Calculated properties

With PBEsol+D3, we obtain for Cd2HgSe3 [Imm2] a computed energy of the lowest unoccupied state relative to the highest occupied state of 0.000 eV.
With DFT-HSE06, we obtain for Re substituting for Si (site 2 of 3) in orthorhombic BaSi2 [Pnma] (1 in 16) (remark: doubtful: the moment doesn't fit the electron count, so bands are partly filled on this k-mesh) a computed energy of the lowest unoccupied state relative to the highest occupied state of 0.000 eV, a net spin magnetisation per cell of 1.5 μ_B and a maximum site-projected spin moment of 1.044 μ_B.
Calculations on Va(Cu) (q = 0) in KCuTe [P-6m2] (24-atom cell) with DFT-PBEsol yield a computed energy of the lowest unoccupied state relative to the highest occupied state of 0.000 eV.
With HISS, we obtain for Sr3Ga2Sn3 [P21/m] a computed energy of the lowest unoccupied state relative to the highest occupied state of 0.000 eV.
With DFT-PBEsol, we obtain for CdHg2S3 [I-4m2] a computed energy of the lowest unoccupied state relative to the highest occupied state of 0.000 eV.
With DFT-PBEsol, we obtain for In3PAs2 [P21] a computed energy of the lowest unoccupied state relative to the highest occupied state of 0.000 eV.
Calculations on ordered Sn0.2Ge0.2Si0.6 [R-3m] with optPBE-vdW yield a computed energy of the lowest unoccupied state relative to the highest occupied state of 0.035 eV.
With r2SCAN+rVV10, we obtain for Bi(Sn) (site 1 of 2) in PbSn3Te4 [Cmmm] (1 in 12) a computed energy of the lowest unoccupied state relative to the highest occupied state of 0.000 eV.
Calculations on Ag(Hg) in HgP2 [P63/mmc] (12.5% Ag) with DFT-r2SCAN (remark: doubtful) yield a computed energy of the lowest unoccupied state relative to the highest occupied state of 0.000 eV.
With optB88-vdW, we obtain for Ga substituting for Pt (site 1 of 2) in SnPt3Se8 [C2/m] (1 in 6) a computed energy of the lowest unoccupied state relative to the highest occupied state of 0.000 eV.
With rVV10, we obtain for Lu substituting for Te (next to 3 As) in Ge2As2Te5 [P-3m1] (20% Lu) a computed energy of the lowest unoccupied state relative to the highest occupied state of 0.000 eV.
Calculations on Te(i) (q = 0) in Ge6SSe4Te [P1] (24-atom cell) with DFT (LDA) yield a computed energy of the lowest unoccupied state relative to the highest occupied state of 0.000 eV.